With r2SCAN+rVV10, we obtain for a-Te-Ag-Sb-Ge (25 at.% Ag, 14 at.% Sb and 9 at.% Ge, balance Te) (remark: a learned potential made the glass; this method failed its lab check; its conductivities tend to be low) a Allen-Feldman thermal conductivity (600 K) of 0.174 W/(m K).
Calculations on a-Se-Ge-As (36 at.% Ge and 20 at.% As, balance Se) with r2SCAN+rVV10 (remark: a learned potential made the glass; this method failed its lab check; its conductivities tend to be low) yield a Allen-Feldman thermal conductivity (100 K) of 0.160 W/(m K), a Allen-Feldman thermal conductivity (150 K) of 0.171 W/(m K), a Allen-Feldman thermal conductivity (200 K) of 0.176 W/(m K), a Allen-Feldman thermal conductivity (250 K) of 0.179 W/(m K), a Allen-Feldman thermal conductivity (400 K) of 0.182 W/(m K) and a Allen-Feldman thermal conductivity (500 K) of 0.182 W/(m K).
With r2SCAN+rVV10, we obtain for a-Si0.5C0.5:H (24 at.% H, mass density 1.773 g cm⁻³) (remark: a learned potential made the glass; this method failed its lab check; its conductivities tend to be low) a Allen-Feldman thermal conductivity (600 K) of 0.743 W/(m K).
With r2SCAN+rVV10, we obtain for amorphous silicon yttrium aluminum oxynitride (Si0.72Y0.21Al0.07O0.744N0.744) (remark: a learned potential made the glass; this method failed its lab check; its conductivities tend to be low) a Allen-Feldman thermal conductivity (100 K) of 0.412 W/(m K), a Allen-Feldman thermal conductivity (150 K) of 0.618 W/(m K), a Allen-Feldman thermal conductivity (200 K) of 0.772 W/(m K), a Allen-Feldman thermal conductivity (250 K) of 0.887 W/(m K), a Allen-Feldman thermal conductivity (400 K) of 1.09 W/(m K) and a Allen-Feldman thermal conductivity (500 K) of 1.16 W/(m K).
Calculations on a-(Hf0.58Si0.29Ti0.13)O2 with r2SCAN+rVV10 (remark: a learned potential made the glass; this method failed its lab check; its conductivities tend to be low) yield a Allen-Feldman thermal conductivity (100 K) of 0.344 W/(m K), a Allen-Feldman thermal conductivity (150 K) of 0.474 W/(m K), a Allen-Feldman thermal conductivity (200 K) of 0.572 W/(m K), a Allen-Feldman thermal conductivity (250 K) of 0.645 W/(m K), a Allen-Feldman thermal conductivity (400 K) of 0.771 W/(m K) and a Allen-Feldman thermal conductivity (500 K) of 0.813 W/(m K).
Calculations on a-Te-Ge-Sb-Se (30 at.% Ge, 16 at.% Sb and 6 at.% Se, balance Te) with r2SCAN+rVV10 (remark: a learned potential made the glass; this method failed its lab check; its conductivities tend to be low) yield a Allen-Feldman thermal conductivity (600 K) of 0.157 W/(m K).
With r2SCAN+rVV10, we obtain for amorphous Ga83Zr17 oxide (remark: a learned potential made the glass; this method failed its lab check; its conductivities tend to be low) a Allen-Feldman thermal conductivity (100 K) of 0.496 W/(m K), a Allen-Feldman thermal conductivity (150 K) of 0.676 W/(m K), a Allen-Feldman thermal conductivity (200 K) of 0.797 W/(m K), a Allen-Feldman thermal conductivity (250 K) of 0.881 W/(m K), a Allen-Feldman thermal conductivity (400 K) of 1.01 W/(m K) and a Allen-Feldman thermal conductivity (500 K) of 1.05 W/(m K).
With r2SCAN+rVV10, we obtain for amorphous Sb27Ge22Sn15Te36 (remark: a learned potential made the glass; this method failed its lab check; its conductivities tend to be low) a Allen-Feldman thermal conductivity (100 K) of 0.161 W/(m K), a Allen-Feldman thermal conductivity (150 K) of 0.167 W/(m K), a Allen-Feldman thermal conductivity (200 K) of 0.169 W/(m K), a Allen-Feldman thermal conductivity (250 K) of 0.171 W/(m K), a Allen-Feldman thermal conductivity (400 K) of 0.172 W/(m K) and a Allen-Feldman thermal conductivity (500 K) of 0.172 W/(m K).
Calculations on amorphous indium magnesium oxide (In0.72Mg0.28O1.36) with r2SCAN+rVV10 (remark: a learned potential made the glass; this method failed its lab check; its conductivities tend to be low) yield a Allen-Feldman thermal conductivity (600 K) of 0.920 W/(m K).
With r2SCAN+rVV10, we obtain for a-SbTe9 (remark: a learned potential made the glass; this method failed its lab check; its conductivities tend to be low) a Allen-Feldman thermal conductivity (100 K) of 0.141 W/(m K), a Allen-Feldman thermal conductivity (150 K) of 0.146 W/(m K), a Allen-Feldman thermal conductivity (200 K) of 0.148 W/(m K), a Allen-Feldman thermal conductivity (250 K) of 0.149 W/(m K), a Allen-Feldman thermal conductivity (400 K) of 0.150 W/(m K) and a Allen-Feldman thermal conductivity (500 K) of 0.150 W/(m K).
With r2SCAN+rVV10, we obtain for a-SiB0.45N0.217 (mass density 2.103 g cm⁻³) (remark: a learned potential made the glass; this method failed its lab check; its conductivities tend to be low) a Allen-Feldman thermal conductivity (600 K) of 0.771 W/(m K).
Calculations on amorphous hafnium titanium lanthanum oxide (Hf0.57Ti0.23La0.2O1.9) with r2SCAN+rVV10 (remark: a learned potential made the glass; this method failed its lab check; its conductivities tend to be low) yield a Allen-Feldman thermal conductivity (100 K) of 0.393 W/(m K), a Allen-Feldman thermal conductivity (150 K) of 0.547 W/(m K), a Allen-Feldman thermal conductivity (200 K) of 0.662 W/(m K), a Allen-Feldman thermal conductivity (250 K) of 0.746 W/(m K), a Allen-Feldman thermal conductivity (400 K) of 0.881 W/(m K) and a Allen-Feldman thermal conductivity (500 K) of 0.922 W/(m K).
With r2SCAN+rVV10, we obtain for amorphous lanthanum tantalum hafnium bismuth oxide (La0.5Ta0.19Hf0.17Bi0.14O1.775) (remark: a learned potential made the glass; this method failed its lab check; its conductivities tend to be low) a Allen-Feldman thermal conductivity (600 K) of 0.779 W/(m K).
Calculations on amorphous Ge14Te86 with r2SCAN+rVV10 (remark: a learned potential made the glass; this method failed its lab check; its conductivities tend to be low) yield a Allen-Feldman thermal conductivity (100 K) of 0.123 W/(m K), a Allen-Feldman thermal conductivity (150 K) of 0.127 W/(m K), a Allen-Feldman thermal conductivity (200 K) of 0.129 W/(m K), a Allen-Feldman thermal conductivity (250 K) of 0.129 W/(m K), a Allen-Feldman thermal conductivity (400 K) of 0.130 W/(m K) and a Allen-Feldman thermal conductivity (500 K) of 0.130 W/(m K).
Calculations on a-IGTO (In:Ga:Sn = 47:30:23) with r2SCAN+rVV10 (remark: a learned potential made the glass; this method failed its lab check; its conductivities tend to be low) yield a Allen-Feldman thermal conductivity (100 K) of 0.448 W/(m K), a Allen-Feldman thermal conductivity (150 K) of 0.592 W/(m K), a Allen-Feldman thermal conductivity (200 K) of 0.691 W/(m K), a Allen-Feldman thermal conductivity (250 K) of 0.760 W/(m K), a Allen-Feldman thermal conductivity (400 K) of 0.866 W/(m K) and a Allen-Feldman thermal conductivity (500 K) of 0.898 W/(m K).
Calculations on amorphous Hf77Si15Zr8 oxynitride with 22% N with r2SCAN+rVV10 (remark: a learned potential made the glass; this method failed its lab check; its conductivities tend to be low) yield a Allen-Feldman thermal conductivity (100 K) of 0.358 W/(m K), a Allen-Feldman thermal conductivity (150 K) of 0.487 W/(m K), a Allen-Feldman thermal conductivity (200 K) of 0.587 W/(m K), a Allen-Feldman thermal conductivity (250 K) of 0.662 W/(m K), a Allen-Feldman thermal conductivity (400 K) of 0.788 W/(m K) and a Allen-Feldman thermal conductivity (500 K) of 0.829 W/(m K).
With r2SCAN+rVV10, we obtain for a-Si0.696C0.217N0.087:H (8 at.% H, mass density 2.433 g cm⁻³) (remark: a learned potential made the glass; this method failed its lab check; its conductivities tend to be low) a Allen-Feldman thermal conductivity (600 K) of 0.877 W/(m K).
Calculations on a-Se-Te-Sb-Ge (24 at.% Te, 23 at.% Sb and 7 at.% Ge, balance Se) with r2SCAN+rVV10 (remark: a learned potential made the glass; this method failed its lab check; its conductivities tend to be low) yield a Allen-Feldman thermal conductivity (100 K) of 0.137 W/(m K), a Allen-Feldman thermal conductivity (150 K) of 0.143 W/(m K), a Allen-Feldman thermal conductivity (200 K) of 0.146 W/(m K), a Allen-Feldman thermal conductivity (250 K) of 0.147 W/(m K), a Allen-Feldman thermal conductivity (400 K) of 0.149 W/(m K) and a Allen-Feldman thermal conductivity (500 K) of 0.149 W/(m K).
Calculations on a-Si33Al2.1O56.5N8.4 with r2SCAN+rVV10 (remark: a learned potential made the glass; this method failed its lab check; its conductivities tend to be low) yield a Allen-Feldman thermal conductivity (600 K) of 1.21 W/(m K).
With r2SCAN+rVV10, we obtain for a-Hf37.4O38.2N24.4 (remark: a learned potential made the glass; this method failed its lab check; its conductivities tend to be low) a Allen-Feldman thermal conductivity (100 K) of 0.414 W/(m K), a Allen-Feldman thermal conductivity (150 K) of 0.564 W/(m K), a Allen-Feldman thermal conductivity (200 K) of 0.681 W/(m K), a Allen-Feldman thermal conductivity (250 K) of 0.768 W/(m K), a Allen-Feldman thermal conductivity (400 K) of 0.912 W/(m K) and a Allen-Feldman thermal conductivity (500 K) of 0.957 W/(m K).
With r2SCAN+rVV10, we obtain for a-Si26Y10.1O57.5N6.4 (remark: a learned potential made the glass; this method failed its lab check; its conductivities tend to be low) a Allen-Feldman thermal conductivity (100 K) of 0.406 W/(m K), a Allen-Feldman thermal conductivity (150 K) of 0.559 W/(m K), a Allen-Feldman thermal conductivity (200 K) of 0.666 W/(m K), a Allen-Feldman thermal conductivity (250 K) of 0.744 W/(m K), a Allen-Feldman thermal conductivity (400 K) of 0.882 W/(m K) and a Allen-Feldman thermal conductivity (500 K) of 0.932 W/(m K).
With r2SCAN+rVV10, we obtain for amorphous silicon boron zirconium oxide (Si0.53B0.36Zr0.11O1.82) (remark: a learned potential made the glass; the cells have voids; this method failed its lab check; its conductivities tend to be low) a Allen-Feldman thermal conductivity (600 K) of 0.876 W/(m K).
Calculations on amorphous C46N30Si24 at 2.791 g/cm³ with r2SCAN+rVV10 (remark: a learned potential made the glass; this method failed its lab check; its conductivities tend to be low) yield a Allen-Feldman thermal conductivity (600 K) of 1.91 W/(m K).
With r2SCAN+rVV10, we obtain for amorphous indium hafnium zirconium oxide (In0.5Hf0.26Zr0.24O1.75) (remark: a learned potential made the glass; this method failed its lab check; its conductivities tend to be low) a Allen-Feldman thermal conductivity (100 K) of 0.443 W/(m K), a Allen-Feldman thermal conductivity (150 K) of 0.604 W/(m K), a Allen-Feldman thermal conductivity (200 K) of 0.721 W/(m K), a Allen-Feldman thermal conductivity (250 K) of 0.803 W/(m K), a Allen-Feldman thermal conductivity (400 K) of 0.930 W/(m K) and a Allen-Feldman thermal conductivity (500 K) of 0.968 W/(m K).